Computed values

compound & system & functional & attractive force drawing W back to the surface after 195.63 fs [eV/Å] & attractive force drawing W back to the surface after 249.63 fs [eV/Å] \\
\hline
clean (211) surface of tungsten & recoil ejection of W from the surface, 0.98 nm² cell at 0 K, one run after an energy transfer of 10.59 eV knocks the outermost W outward along the normal, initially 8 W–W bonds to the surface & r²SCAN molecular dynamics & 0.68 & 0.30 \\